crystal, space group, case, theory, remark, ΔE_sub [eV]
trigonal Mg₃IrGa₃Ge₂ (magnesium iridium gallium germanide), P31m, "substitutional Sb impurity at the Ge site (SbGe), 1 in 6", r²SCAN, -, 0.0
half-Heusler IrTaGe, -, "substitutional Co impurity at the Ir site (CoIr), 1 in 8", r²SCAN, -, 0.9
α-SnO, P4/nmm, "substitutional Pb impurity at the Sn site (PbSn), 1 in 16", HSE06, doubtful: it includes the strain energy of another functional's geometry, 0.2
trigonal Sc₃CuZn₃Si₂ (scandium copper zinc silicide), P31m, "substitutional Sn impurity at the Si site (SnSi), 1 in 6", r²SCAN, -, 0.8